According to DFT-PBE, bcc Fe (space group Im-3m) has a total magnetic moment per atom of 2.15 μ_B/atom. As measured, it has a saturation moment per atom of 2.22 μB (from saturation magnetisation).